DFT results

## amorphous Ga-Zn-O with Ga:Zn = 2:1, O atom (bonded to 2 Ga and 1 Zn; 2.40 Å from the defect) at an O vacancy (charge +2; the missing O was bonded to 2 Ga and 1 Zn; nearest metals Ga at 2.3 Å, Ga at 2.5 Å, Ga at 2.6 Å, Zn at 3.1 Å and Ga at 3.4 Å)
DFT-r2SCAN results
remark: such values missed their lab check; a learned potential made the glass
C_Q(¹⁷O): 5.33 MHz
EFG asymmetry parameter η: 0.58

## amorphous InGaZnO_x (In/Ga/Zn molar ratio 1/2/1), O atom (bonded to 2 In and 2 Ga at 1.94 to 2.35 Å), defect-free, quenched sample 6
LAK on r2SCAN geometries results
remark: such values missed their lab check; a learned potential made the glass
C_Q(¹⁷O): 2.38 MHz